When Au5InGa [P4/mmm] is calculated with r2SCAN meta-GGA, the volume-specific absorption cross-section σ_abs/V of a small sphere in H₂O (400–700 nm) is 22 μm²/μm³ and the volume-specific absorption cross-section σ_abs/V of a small sphere in H₂O (700–1350 nm) is 2.4 μm²/μm³.
When LaNi2Zn [Pmmn] is calculated with r2SCAN meta-GGA, the volume-specific absorption cross-section σ_abs/V of a small sphere in H₂O (400–700 nm) is 17 μm²/μm³ and the volume-specific absorption cross-section σ_abs/V of a small sphere in H₂O (700–1350 nm) is 4.4 μm²/μm³.
When TaPt9Cu2 [P4/mmm] is calculated with r2SCAN meta-GGA, the volume-specific absorption cross-section σ_abs/V of a small sphere in H₂O (400–700 nm) is 11 μm²/μm³ and the volume-specific absorption cross-section σ_abs/V of a small sphere in H₂O (700–1350 nm) is 3.6 μm²/μm³.
We ran r2SCAN meta-GGA on ScCuGe [Pnma] and found that its volume-specific absorption cross-section σ_abs/V of a small sphere in H₂O (400–700 nm) is 14 μm²/μm³ and its volume-specific absorption cross-section σ_abs/V of a small sphere in H₂O (700–1350 nm) is 3.8 μm²/μm³.
We ran r2SCAN meta-GGA on Ba3Mg7Zn2 [R-3m] and found that its volume-specific absorption cross-section σ_abs/V of a small sphere in H₂O (400–700 nm) is 22 μm²/μm³ and its volume-specific absorption cross-section σ_abs/V of a small sphere in H₂O (700–1350 nm) is 5.1 μm²/μm³.
When EuCuOSe [P4/nmm] is calculated with r2SCAN meta-GGA, the volume-specific absorption cross-section σ_abs/V of a small sphere in H₂O (400–700 nm) is 2.8 μm²/μm³ and the volume-specific absorption cross-section σ_abs/V of a small sphere in H₂O (700–1350 nm) is 8.1 μm²/μm³.
We ran r2SCAN meta-GGA on Ca2Pt4ZnGa3 [P-4m2] and found that its volume-specific absorption cross-section σ_abs/V of a small sphere in H₂O (400–700 nm) is 24 μm²/μm³ and its volume-specific absorption cross-section σ_abs/V of a small sphere in H₂O (700–1350 nm) is 4.5 μm²/μm³.
We ran r2SCAN meta-GGA on YMg5 [P-62m] and found that its volume-specific absorption cross-section σ_abs/V of a small sphere in H₂O (400–700 nm) is 13 μm²/μm³ and its volume-specific absorption cross-section σ_abs/V of a small sphere in H₂O (700–1350 nm) is 3.7 μm²/μm³.
When MnFe4IrSi2 [P-4m2] is calculated with r2SCAN meta-GGA, the volume-specific absorption cross-section σ_abs/V of a small sphere in H₂O (400–700 nm) is 15 μm²/μm³ and the volume-specific absorption cross-section σ_abs/V of a small sphere in H₂O (700–1350 nm) is 5.7 μm²/μm³.
We ran r2SCAN meta-GGA on MgAg14Sn [P4/mmm] and found that its volume-specific absorption cross-section σ_abs/V of a small sphere in H₂O (400–700 nm) is 29 μm²/μm³ and its volume-specific absorption cross-section σ_abs/V of a small sphere in H₂O (700–1350 nm) is 1.2 μm²/μm³.
We ran r2SCAN meta-GGA on IrPdIn2 [Fm-3m] and found that its volume-specific absorption cross-section σ_abs/V of a small sphere in H₂O (400–700 nm) is 25 μm²/μm³ and its volume-specific absorption cross-section σ_abs/V of a small sphere in H₂O (700–1350 nm) is 7.1 μm²/μm³.
We ran r2SCAN meta-GGA on Ba2Sr [Immm] and found that its volume-specific absorption cross-section σ_abs/V of a small sphere in H₂O (400–700 nm) is 49 μm²/μm³ and its volume-specific absorption cross-section σ_abs/V of a small sphere in H₂O (700–1350 nm) is 10 μm²/μm³.
When CaCr2As2 [I4/mmm] is calculated with r2SCAN meta-GGA, the volume-specific absorption cross-section σ_abs/V of a small sphere in H₂O (400–700 nm) is 15 μm²/μm³ and the volume-specific absorption cross-section σ_abs/V of a small sphere in H₂O (700–1350 nm) is 10 μm²/μm³.
We ran r2SCAN meta-GGA on Zr2AlN [R-3m] and found that its volume-specific absorption cross-section σ_abs/V of a small sphere in H₂O (400–700 nm) is 14 μm²/μm³ and its volume-specific absorption cross-section σ_abs/V of a small sphere in H₂O (700–1350 nm) is 5.1 μm²/μm³.
We ran r2SCAN meta-GGA on SrNiGa3 [Cmcm] and found that its volume-specific absorption cross-section σ_abs/V of a small sphere in H₂O (400–700 nm) is 19 μm²/μm³ and its volume-specific absorption cross-section σ_abs/V of a small sphere in H₂O (700–1350 nm) is 4.8 μm²/μm³.
We ran r2SCAN+rVV10 on La5IrS4 [I4/m] and found that its volume-specific absorption cross-section σ_abs/V of a small sphere in H₂O (400–700 nm) is 16 μm²/μm³ and its volume-specific absorption cross-section σ_abs/V of a small sphere in H₂O (700–1350 nm) is 13 μm²/μm³.